DFT results

Formula	Symmetry	Theory	ΔHf [eV/atom]
CdCu2O4Zn	P-42m, no. 111	MACE-MPA-0 (machine-learned potential)	-0.91
Na4AuIBrCl	P2/m	rMS-RPBEl	-1.17